DFT results

* luzonite Ga0.75Al0.25As, phosphorus incorporated on the gallium sublattice, ordered phase of the alloy: DD-RSH-CAM d_min(P–As), q = +2 2.36 Å, off-center displacement of P (charge state +2) 0.01 Å, d_min(P–As), q = +1 2.42 Å, off-center displacement of P (charge state +1) 0.00 Å, d_min(P–As), q = 0 2.47 Å, off-center displacement of P (charge state 0) 0.00 Å